At the transition-state theory on HSE06-D3(BJ)//r2SCAN+rVV10 level, the reaction [C2H3O2]* + HfCp2Me2 → Me* + [C2H3O2]Hf(C5H5)2Me (HfCp2Me2 = bis(cyclopentadienyl)dimethylhafnium) at a full inhibitor layer of acetic acid (bound by AcOH + OH* → C2H3O2* + H2O; 3.4 per nm²) on amorphous SiO2 surface with an OH density of 4.1 nm⁻² (surface cell area 1.45 nm², p = 10 Pa) (remark: not checked against measurements; one patch of a glass that a learned potential made; the separated products may be too high; the slab has a lower form; with estimated vibrations) shows a Arrhenius activation energy of desorption of the gaseous product (250 °C) of 0.79 eV and a log10 of the rate constant of desorption of the gaseous product in s⁻¹ (250 °C) of 11.4.
According to DFT-r2SCAN, an In atom (bonded to 5 O; 3.46 Å from the defect) at an O vacancy (charge +2; the missing O was bonded to 2 Ga and 1 Zn; nearest metals Ga at 2.3 Å, Zn at 2.4 Å, Ga at 2.4 Å, Ga at 3.1 Å and In at 3.5 Å) in glassy InGaZnO4 (remark: such values missed their lab check, which had only other elements; a learned potential made the glass) has a quadrupole coupling C_Q of ¹¹⁵In of 156 MHz and a field-gradient asymmetry η of 0.09.